First-principles data

formula, symmetry, system, functional, remark, result, expt.
rhombohedral double perovskite Ba2BiTaO6, -, "(0001) biaxial strain, ε = -1%", DFT (PBEsol), -, directionally averaged hole effective mass (harmonic mean) 0.412 m0, -
Sn3S5Se, P3m1, -, PBEsol+D3(BJ), -, directionally averaged hole effective mass (harmonic mean) 0.545 m0, -
SnGeSi14, P-42m, -, DFT (PBE), -, directionally averaged hole effective mass (harmonic mean) 0.208 m0, -
Ba2BiNbO6, Amm2, -, DFT (PBEsol), doubtful, directionally averaged hole effective mass (harmonic mean) 0.280 m0, -
ScInGa2N4, Pm, -, DFT (PBEsol), -, directionally averaged hole effective mass (harmonic mean) 0.438 m0, -
CsCdI2Br, C2, -, PBE+SOC, doubtful, directionally averaged hole effective mass (harmonic mean) 1.855 m0, -
MgCdZnO3, Cm, at a pressure of 4 GPa, DFT-LDA, -, directionally averaged hole effective mass (harmonic mean) 0.486 m0, -
Hf2ZrSnS8, I-42m, -, optB88-vdW, -, directionally averaged hole effective mass (harmonic mean) 0.633 m0, -
RbY2CuS4, Cmcm, -, r2SCAN+rVV10, -, directionally averaged hole effective mass (harmonic mean) 0.746 m0, -
Hf2ZrS2Se4, -, "sheet, +1.5% in-plane uniaxial strain perpendicular to the shortest lattice vector", r2SCAN meta-GGA, -, "directionally averaged hole effective mass (harmonic mean) 0.227 m0; E_strained − E_unstrained 2.058 meV atom⁻¹; σ_2D (uniaxial, tensile positive) 1.071 N/m", -
tantala, Cmmm, "(001) biaxial strain, ε = +1.6%", DFT-LDA, -, directionally averaged hole effective mass (harmonic mean) 2.159 m0; mean in-plane stress σ_∥ (positive = tensile) 9.145 GPa, -
silicon carbide, P6_3/mmc, -, DFT-LDA, -, directionally averaged hole effective mass (harmonic mean) 0.634 m0, SiC (phase not stated): hole mass = 1 m_e